Computed values

Calculations on the NbF4⁺ channel of electron-impact ionization of gaseous Nb(CHMe2)F4, with loss of a neutral isopropyl radical and 2 e⁻ outgoing with r²SCAN-D4//ωB97X-D3(BJ) (remark: not checked against measurements) yield a thermochemical threshold energy at 0 K of 10.08 eV. With r²SCAN-D4//ωB97X-D3(BJ), we obtain for the gas-phase dissociative electron attachment e⁻ + YCl3(PMe3) → YCl3⁻ + PMe3 (remark: not checked against measurements) a thermochemical threshold energy at 0 K of -0.10 eV. Calculations on the gas-phase dissociative electron attachment e⁻ + MnCp(CO)(NH3) → Mn(CO)(NH3) + Cp⁻ with PBE0-D3(BJ)//ωB97X-D3(BJ) (remark: not checked against measurements; a ground state's spin is unsure) yield a thermochemical threshold energy at 0 K of 1.55 eV. With B2GP-PLYP-D3(BJ)//ωB97X-D3(BJ), we obtain for the gas-phase dissociative ionization e⁻ + NbCl4(OtBu) → NbCl4⁺ + OtBu + 2 e⁻ (remark: not checked against measurements) a thermochemical threshold energy at 0 K of 11.35 eV. With ωB97M-V//ωB97X-D3(BJ), we obtain for the gas-phase dissociative ionization e⁻ + BCpMe2 → BCpMe + CH3⁺ + 2 e⁻ (remark: not checked against measurements) a thermochemical threshold energy at 0 K of 13.81 eV. With r²SCAN-D4//ωB97X-D3(BJ), we obtain for the gas-phase dissociative ionization e⁻ + TeMe(NiPr2) → Te(NiPr2)⁺ + CH3 + 2 e⁻ (remark: not checked against measurements; a ground state's spin is unsure) a thermochemical threshold energy at 0 K of 8.82 eV. With CCSD(T)//ωB97X-D3(BJ), we obtain for the gas-phase dissociative electron attachment e⁻ + SnEt4 → SnEt3⁻ + C2H5 (remark: not checked against measurements) a thermochemical threshold energy at 0 K of 1.14 eV. Calculations on the gas-phase dissociative ionization e⁻ + CrCp(OH) → Cr(OH)⁺ + Cp + 2 e⁻ with ωB97M-V//ωB97X-D3(BJ) (remark: not checked against measurements) yield a thermochemical threshold energy at 0 K of 10.79 eV. With PBE0-D3(BJ)//ωB97X-D3(BJ), we obtain for the gas-phase dissociative ionization e⁻ + Co(C2Me2)(CO)2(NO) → Co(C2Me2)(CO)2 + NO⁺ + 2 e⁻ (C2Me2: 2-butyne) (remark: not checked against measurements) a thermochemical threshold energy at 0 K of 10.60 eV. Calculations on the gas-phase ion-pair formation e⁻ + HfCl(NMe2)2 → HfCl(NMe2)⁻ + NMe2⁺ (rearranged) + e⁻ with ωB97M-V//ωB97X-D3(BJ) (remark: not checked against measurements) yield a thermochemical threshold energy at 0 K of 8.99 eV. With r²SCAN-D4//ωB97X-D3(BJ), we obtain for the gas-phase ion-pair formation e⁻ + Y(NMe2)2(OH) → Y(NMe2)(OH)⁺ + NMe2⁻ + e⁻ (remark: not checked against measurements) a thermochemical threshold energy at 0 K of 8.14 eV. Calculations on the gas-phase dissociative electron attachment e⁻ + W(O)Et4 → W(O)Et3⁻ + C2H5 with ωB97M-V//ωB97X-D3(BJ) (remark: not checked against measurements) yield a thermochemical threshold energy at 0 K of 0.83 eV.